Calculated properties

hexagonal GaN, defect pair of a boron dopant on a gallium site and an iron dopant on a gallium site, charge 0, spin 5/2, about C1 symmetry, nucleus: Ga with 4 N at 1.94 to 1.95 Å, 3.22 Å from the atom with the most spin
functional: PBEsol on HSE06 geometries
remark: the isotropic part lacks core polarization
isotropic hf interaction constant a of ⁶⁹Ga: 10.9 MHz
⁶⁹Ga anisotropic hyperfine parameter b (A∥ = a + 2b): 1.27 MHz